First-principles data

Within DFT-r2SCAN, La2YCoSn (space group P4/mmm, #123) is found to have a colour CIELAB (L*) of 74, a colour CIELAB (a*) of 1, a colour CIELAB (b*) of 1 and a colour CIELAB (C*) of 1.